Simulation summary

clean Cu(111) surface, reaction [C6H5S]* + Ru(EtCp)2 → EtCp* + [C6H5S]Ru(EtCp) (Ru(EtCp)2 = bis(ethylcyclopentadienyl)ruthenium) at a full inhibitor layer of benzenethiol (bound by PhSH → C6H5S* + ½ H2; 5.4 per nm²), in-plane cell area 1.48 nm²
functional: r2SCAN+rVV10
remark: a surface atom is drawn up, over an unknown barrier; an inhibitor lifts off the surface, over an unknown barrier; an unconfirmed saddle
Bader charge of the reacting Cu atom at the transition state: 0.49 e
Bader charge of the reacting S atom at the transition state: -0.34 e
Bader charge of the reacting Ru atom at the transition state: 0.62 e